First-principles data

compound	symmetry	case	functional	remark	surface energy σ [J/m2]
Ti$_3$Ru$_2$Pt (101)	P4/mmm, tetragonal	8.8 Å slab	HISS	doubtful: it includes the strain energy of another functional's geometry	2.68
InHBr (001)	C2/m, monoclinic	17.9 Å slab	HSE06 hybrid DFT	doubtful: it includes the strain energy of another functional's geometry	0.06
B$_2$NP (100)	P-4m2, tetragonal	4.3 Å slab	DFT (PBEsol)	-	1.87
strontium titanate (11-20)	R-3, rhombohedral	10.7 Å slab	r2SCAN meta-GGA	-	0.66
Sr8Ag	I4/mmm	(100) surface, 13.7 Å film	optB88-vdW	doubtful: it includes the strain energy of another functional's geometry	0.40
Ir$_5$Co$_4$ (100)	I4/mmm, tetragonal	7.8 Å slab	HSE06 hybrid DFT	not the ground state; doubtful: it includes the strain energy of another functional's geometry	2.44
gallium tantalate (110)	C2/m, monoclinic	10.8 Å slab	DFT (PBEsol)	-	0.81
Na$_2$BaSiSe$_4$ (100)	I-42m, tetragonal	7.4 Å slab	DFT (PBEsol)	-	0.32
HfNb$_2$MoC$_4$ (010)	C2/m, monoclinic	7.9 Å slab	DFT (PBEsol)	-	3.29
TaW$_3$Mo$_4$ (010)	Immm, orthorhombic	6.7 Å slab	HSE06 hybrid DFT	doubtful: it includes the strain energy of another functional's geometry	3.54
RuNi2Cu	R3m	(11-20) surface, 3.8 Å film	BLYP	doubtful: it includes the strain energy of another functional's geometry	1.79
TaMo$_5$ (10-10)	P-3m1, trigonal	3.9 Å slab	r²SCAN+D3(BJ)-ATM+SOC	doubtful: it includes the strain energy of another functional's geometry	3.40
RuIr$_5$Ga$_4$ (101)	P4/mmm, tetragonal	11.2 Å slab	r2SCAN meta-GGA	-	2.04
Rh$_2$InP (100)	Pmmn, orthorhombic	3.5 Å slab	r2SCAN meta-GGA	-	1.19
WCo (10-10)	P6$_3$/mmc, hexagonal	12.4 Å slab	vdW-DF3-opt2	doubtful: it includes the strain energy of another functional's geometry	3.47
Ti2VGe2	P4/mbm	(101) surface, 10.8 Å film	vdW-DF2	doubtful: it includes the strain energy of another functional's geometry	1.52